{"compound": "In2GaAlN4", "space_group": "P3m1", "method": "SCAN", "cell volume per atom [A^3/atom]": 13.2}
{"compound": "BaTiTe3", "space_group": "P63/mmc", "method": "DFT-PBE", "D_calc [g/cm3]": 5.793, "mean NN distance [Å]": 2.998, "lattice constant a [Å]": 7.688, "cell length c [Å]": 6.361, "avg. NN distance at the Te site (2 neighbors) [Å]": 2.788}
{"compound": "monoclinic SrNiGe2O6", "space_group": "C2/c", "method": "PBE+U", "lattice constant a [Å]": 10.36, "b [Å]": 9.336, "cell length c [Å]": 5.538, "β (conventional cell) [deg]": 106.1}
{"compound": "Ga2SeS", "system": "sheet, +1% biaxial strain in its plane", "method": "DFT-PBE", "remark": "doubtful", "conduction band minimum below the vacuum level [eV]": 4.28}
{"compound": "monoclinic TiTa2NbN4", "space_group": "P2/m", "method": "r2SCAN+rVV10", "density of electronic states g(E) within roughly 0.2 eV on either side of the Fermi level [states/eV per atom]": 0.422}
{"compound": "rhombohedral ordered Ge0.2Si0.8C", "space_group": "R3m", "method": "GFN1-xTB (tight binding)", "remark": "without LO-TO splitting", "highest Γ-point phonon frequency [cm^-1]": 773}
{"compound": "hexagonal LaNi2Si3", "space_group": "P6/mmm", "method": "PET-OMat-S (machine-learned potential)", "formation energy per atom [eV/atom]": -0.60}
{"compound": "tetragonal Cs3BrI2", "space_group": "P4/mmm", "system": "+1.5% (001) biaxial strain", "method": "LAK", "harmonic mean of the directional hole effective masses [m_e]": 1.162}